Calculated properties

* Li₂PdCl₆ in R3̄: HSE06+D3, of the electrons alone, at long wavelengths refractive index 1.983, optical anisotropy Δn 0.124
* SiO₂ of TON topology incorporating 4 CF₂ bridging units: PBE perturbation theory refractive index 1.489
* LAU-type SiGeO₄ containing 4 bridging NH groups: PBE perturbation theory refractive index 1.488
* LAU-framework SiO₂ with 6 bridging S atoms: PBE-D4 refractive index 1.572, ε(0) 3.98, theoretical density 1.90 g cm⁻³
* sulvanite-type copper vanadium selenide: r2SCAN, of the electrons alone, at long wavelengths refractive index 2.832, optical anisotropy Δn 0.000